{"formula": "Ta2Si", "sg": "I4/mcm", "case": "Ag substituting for Ta, 1 in 16", "xc": "r2SCAN", "DOS within ~0.4 eV of EF [states/eV per atom]": 0.513}
{"formula": "YRhPdIn", "sg": "F-43m", "case": "Au atom occupying a Rh lattice site (Au_Rh), 1 out of 8", "xc": "r2SCAN+D3(BJ)-ATM+SOC", "DOS within ~0.4 eV of EF [states/eV per atom]": 0.578}
{"formula": "Y2IrNi", "sg": "P4/mmm", "case": "Ag substituting for Ni, 1 in 8", "xc": "HSE06", "DOS within ~0.4 eV of EF [states/eV per atom]": 0.420}
{"formula": "Rh3Ga2Al2", "sg": "R-3m", "case": "Sn atom occupying an Al lattice site (Sn_Al), 1 out of 8", "xc": "PBEsol", "DOS within ~0.4 eV of EF [states/eV per atom]": 0.403}